Calculated properties

Task: estimate the HSE06 on r2SCAN geometries result for an O atom (bonded to 2 Ga and 1 Zn at 1.82 to 2.04 Å) in amorphous indium gallium zinc oxide with an atomic ratio of In:Ga:Zn = 2:3:1 (quenched structure 6, no defects) (remark: such values missed their lab check; a learned potential made the glass).
Answer: ¹⁷O quadrupole coupling C_Q (eQV_zz/h) 5.77 MHz

Q: What does r2SCAN+rVV10 give for the band of the W-O stretch of O bonded to Hf and three W (the 3rd highest in wavenumber of 3 such; one mode per cell) at the reacting site after the step HfCl4 → HfCl3* + Cl* on W(110)-(2×1)-O surface, 0.5 ML O in threefold hollows (1.1 nm² per periodic cell) (remark: the product may have lower forms)?
A: The mean bond length ⟨r⟩ of the stretching bonds is 2.264 Å, the Cartesian force constant of the bonded pair projected onto the bond axis is 1.8 eV/Å² and the proportion of the band due to the named motion is 76 %.